orthorhombic Na3BaSr2AsSb2 [Amm2] | HSE06 | energy relative to the composition-weighted average of Na3Ba3AsSb2 and Na3Sr3AsSb2 in their P-62m forms 1.763 meV atom⁻¹